{"compound": "Y3Ge2", "space_group": "P4/mbm, #127", "method": "r²SCAN+D3(BJ)", "near-Fermi-level density of states (DOS, window half-width ≈ 0.2 eV) [states/eV per atom]": 0.803}
{"compound": "(001)-oriented MgSc3In surface", "space_group": "Cmcm, #63", "system": "d_slab = 9.3 Å", "method": "DFT (r2SCAN)", "near-Fermi-level density of states (DOS, window half-width ≈ 0.2 eV) [states/eV per atom]": 1.155}